Within r2SCAN+rVV10, one Co atom on free-standing monolayer 1H-MoSe2 with one Se vacancy in the upper face (where it lands from above, in a periodic sheet of 80 atoms) is found to have a HOMO energy relative to the vacuum level on the atom's side of -5.16 eV and an absolute LUMO level on the vacuum scale, atom side of -4.29 eV.
Within r2SCAN+rVV10, single Ir atom on freestanding 1H-phase MoSe2 monolayer with two Se vacancies on opposite faces at nearest sites (adsorbed state, 79-atom supercell of the sheet) is found to have a HOMO energy relative to the vacuum level on the atom's side of -5.13 eV and an absolute LUMO level on the vacuum scale, atom side of -4.37 eV.
Within HSE06+rVV10 on r2SCAN+rVV10 geometries, isolated Li atom on free-standing monolayer 1H-MoS2 stretched biaxially by 4%, with two closest-spaced S vacancies on opposite faces (adsorbed state, 79-atom supercell of the sheet) is found to have a HOMO energy relative to the vacuum level on the atom's side of -5.81 eV and an absolute LUMO level on the vacuum scale, atom side of -4.66 eV.
Mn adatom on a free-standing h-BN monolayer with a 21.8° 5-7 grain boundary with N-N bonds (adsorbed state reached from the upper face, periodic substrate layer of 96 atoms) was studied in r2SCAN+rVV10 (remark: the cell has a second, opposite boundary), where its HOMO energy relative to the vacuum level on the atom's side equals -4.39 eV and its absolute LUMO level on the vacuum scale, atom side equals -2.64 eV.
Na adatom on a free-standing 1T-ZrS2 monolayer containing a single top-layer S vacancy (adsorbed state reached from the upper face, periodic substrate layer of 47 atoms) was studied in r2SCAN+rVV10, where its HOMO energy relative to the vacuum level on the atom's side equals -4.50 eV and its absolute LUMO level on the vacuum scale, atom side equals -4.41 eV.
Pd single atom on free-standing 1L h-BN with a four-atom vacancy cluster (one N plus three neighbours) whose 6 rim atoms are substituted by O (adsorbed state, 68-atom supercell of the sheet) was studied in r2SCAN+rVV10, where its HOMO energy relative to the vacuum level on the atom's side equals -2.53 eV and its absolute LUMO level on the vacuum scale, atom side equals -1.22 eV.
Within HSE06+rVV10 on r2SCAN+rVV10 geometries, lone hafnium atom on a free-standing one-layer 1H-WSe2 membrane with one missing Se atom in the top face (adsorbed state reached from the upper face, periodic substrate layer of 80 atoms) is found to have a HOMO energy relative to the vacuum level on the atom's side of -5.14 eV and an absolute LUMO level on the vacuum scale, atom side of -3.27 eV.
Within HSE06+rVV10 on r2SCAN+rVV10 geometries, Ta adatom on free-standing 1L 1H-MoS2 with a MoS6 nanopore (one Mo and all six S bonded to it absent) (adsorbed state, 74-atom supercell of the sheet) is found to have a HOMO energy relative to the vacuum level on the atom's side of -6.12 eV and an absolute LUMO level on the vacuum scale, atom side of -5.78 eV.
Within HSE06+rVV10 on r2SCAN+rVV10 geometries, one Mo atom on freestanding single-layer h-BN with an isolated N monovacancy (adsorbed state reached from the upper face, periodic substrate layer of 71 atoms) is found to have a HOMO energy relative to the vacuum level on the atom's side of -4.77 eV and an absolute LUMO level on the vacuum scale, atom side of -2.49 eV.
lone Mg atom on a one-layer-thick, defect-free h-BN membrane without a substrate (adsorbed state, 72-atom supercell of the sheet) was studied in HSE06+rVV10 on r2SCAN+rVV10 geometries, where its HOMO energy relative to the vacuum level on the atom's side equals -4.98 eV and its absolute LUMO level on the vacuum scale, atom side equals -1.26 eV.
Within HSE06+rVV10 on r2SCAN+rVV10 geometries, Ir single atom on defective free-standing 1H-WS2 monolayer with one missing W atom (adsorbed state, 80-atom supercell of the sheet) is found to have a HOMO energy relative to the vacuum level on the atom's side of -5.60 eV and an absolute LUMO level on the vacuum scale, atom side of -4.58 eV.
Within HSE06+rVV10 on r2SCAN+rVV10 geometries, Ir single atom on defective free-standing 1H-WSe2 monolayer with one missing W atom (adsorbed state reached from the upper face, periodic substrate layer of 80 atoms) is found to have a HOMO energy relative to the vacuum level on the atom's side of -5.08 eV and an absolute LUMO level on the vacuum scale, atom side of -4.26 eV.
Within r2SCAN+rVV10, one Au atom on free-standing pristine monolayer 1H-WS2 (where it lands, in a periodic sheet of 81 atoms) is found to have a HOMO energy relative to the vacuum level on the atom's side of -5.20 eV and an absolute LUMO level on the vacuum scale, atom side of -4.30 eV.
lone gold atom on a free-standing one-layer 1H-WSe2 membrane with one missing Se atom in the top face (adsorbed state reached from the upper face, periodic substrate layer of 80 atoms) was studied in HSE06+rVV10 on r2SCAN+rVV10 geometries, where its HOMO energy relative to the vacuum level on the atom's side equals -4.64 eV and its absolute LUMO level on the vacuum scale, atom side equals -3.90 eV.
one Pd atom on free-standing monolayer 1H-MoS2 with two S vacancies, one in each face and as close as they can be, at 2% biaxial tension (where it lands, in a periodic sheet of 79 atoms) was studied in r2SCAN+rVV10, where its HOMO energy relative to the vacuum level on the atom's side equals -5.81 eV and its absolute LUMO level on the vacuum scale, atom side equals -4.80 eV.
Y single atom on defective free-standing 1H-WS2 monolayer with one missing W atom (adsorbed state, 80-atom supercell of the sheet) was studied in r2SCAN+rVV10, where its HOMO energy relative to the vacuum level on the atom's side equals -4.43 eV and its absolute LUMO level on the vacuum scale, atom side equals -4.09 eV.
Pb single atom on defective free-standing 1H-WS2 monolayer with a four-atom vacancy (1 W + 3 neighbouring S) cut from the upper side (adsorbed state reached from the upper face, periodic substrate layer of 77 atoms) was studied in r2SCAN+rVV10, where its HOMO energy relative to the vacuum level on the atom's side equals -5.02 eV and its absolute LUMO level on the vacuum scale, atom side equals -4.56 eV.
Within HSE06+rVV10 on r2SCAN+rVV10 geometries, isolated Ti atom on a suspended pristine 1H-WSe2 monolayer (adsorbed state, 81-atom supercell of the sheet) is found to have a HOMO energy relative to the vacuum level on the atom's side of -3.85 eV and an absolute LUMO level on the vacuum scale, atom side of -3.33 eV.
Within HSE06+rVV10 on r2SCAN+rVV10 geometries, one Au atom on defect-free freestanding single-layer 1T-PtS2 (adsorbed state, 48-atom supercell of the sheet) (remark: the spin state depends on the k-mesh) is found to have a HOMO energy relative to the vacuum level on the atom's side of -5.52 eV and an absolute LUMO level on the vacuum scale, atom side of -4.88 eV.
an isolated Rh adatom on free-standing 1H-phase monolayer MoS2 with one S vacancy in the top surface, strained biaxially by +4% (tensile) (adsorbed state reached from the upper face, periodic substrate layer of 80 atoms) was studied in HSE06+rVV10 on r2SCAN+rVV10 geometries, where its HOMO energy relative to the vacuum level on the atom's side equals -6.04 eV and its absolute LUMO level on the vacuum scale, atom side equals -4.96 eV.
one Mg atom on free-standing pristine monolayer 1H-WSe2 (where it lands, in a periodic sheet of 81 atoms) was studied in HSE06+rVV10 on r2SCAN+rVV10 geometries, where its HOMO energy relative to the vacuum level on the atom's side equals -4.66 eV and its absolute LUMO level on the vacuum scale, atom side equals -3.48 eV.
one Co atom on free-standing pristine monolayer h-BN, at 4% biaxial tension (where it lands, in a periodic sheet of 72 atoms) was studied in HSE06+rVV10 on r2SCAN+rVV10 geometries, where its HOMO energy relative to the vacuum level on the atom's side equals -3.92 eV and its absolute LUMO level on the vacuum scale, atom side equals -1.99 eV.
Within r2SCAN+rVV10, Li single atom on suspended monolayer h-BN containing a four-atom vacancy cluster (B + 3 nearest neighbours) (adsorbed state, 68-atom supercell of the sheet) is found to have a HOMO energy relative to the vacuum level on the atom's side of -2.83 eV and an absolute LUMO level on the vacuum scale, atom side of -2.34 eV.
a single Al atom on unsupported pristine trigonal-prismatic (1H) monolayer WSe2 at 6% equibiaxial tensile strain (adsorbed state, 81-atom supercell of the sheet) was studied in r2SCAN+rVV10 (remark: the spin state depends on the k-mesh), where its HOMO energy relative to the vacuum level on the atom's side equals -4.54 eV and its absolute LUMO level on the vacuum scale, atom side equals -4.44 eV.
one W atom on free-standing monolayer 1T-HfS2 with one S vacancy in the upper face (where it lands from above, in a periodic sheet of 47 atoms) was studied in r2SCAN+rVV10, where its HOMO energy relative to the vacuum level on the atom's side equals -5.51 eV and its absolute LUMO level on the vacuum scale, atom side equals -4.69 eV.
Within HSE06+rVV10 on r2SCAN+rVV10 geometries, single Au atom on freestanding GaSe monolayer with one Se vacancy in the top Se layer (adsorbed state reached from the upper face, periodic substrate layer of 63 atoms) is found to have a HOMO energy relative to the vacuum level on the atom's side of -4.64 eV and an absolute LUMO level on the vacuum scale, atom side of -3.81 eV.
free-standing pristine monolayer 1H-MoS2, at 4% biaxial tension was studied in HSE06+rVV10 on r2SCAN+rVV10 geometries, where its HOMO energy relative to the vacuum level equals -6.21 eV and its absolute LUMO level on the vacuum scale equals -4.96 eV.
one Pt atom on freestanding single-layer h-BN with an isolated B monovacancy (adsorbed state, 71-atom supercell of the sheet) was studied in r2SCAN+rVV10, where its HOMO energy relative to the vacuum level on the atom's side equals -4.36 eV and its absolute LUMO level on the vacuum scale, atom side equals -3.78 eV.
one Na atom on suspended single-layer 1H-MoS2 with a pair of neighbouring V_S in the upper face (adsorbed state reached from the upper face, periodic substrate layer of 79 atoms) was studied in HSE06+rVV10 on r2SCAN+rVV10 geometries, where its HOMO energy relative to the vacuum level on the atom's side equals -5.27 eV and its absolute LUMO level on the vacuum scale, atom side equals -4.30 eV.
Within r2SCAN+rVV10, Mo adatom on a free-standing 1T-HfSe2 monolayer containing a single top-layer Se vacancy (adsorbed state reached from the upper face, periodic substrate layer of 47 atoms) is found to have a HOMO energy relative to the vacuum level on the atom's side of -5.33 eV and an absolute LUMO level on the vacuum scale, atom side of -4.67 eV.
an isolated Al atom on suspended single-layer h-BN with a V_B defect whose 3 nearest-neighbour atoms are replaced by O (adsorbed state, 71-atom supercell of the sheet) was studied in r2SCAN+rVV10, where its HOMO energy relative to the vacuum level on the atom's side equals -3.13 eV and its absolute LUMO level on the vacuum scale, atom side equals -1.69 eV.
Y adatom on free-standing 1L 1H-MoS2 with a MoS6 nanopore (one Mo and all six S bonded to it absent) (adsorbed state, 74-atom supercell of the sheet) was studied in r2SCAN+rVV10, where its HOMO energy relative to the vacuum level on the atom's side equals -5.77 eV and its absolute LUMO level on the vacuum scale, atom side equals -5.28 eV.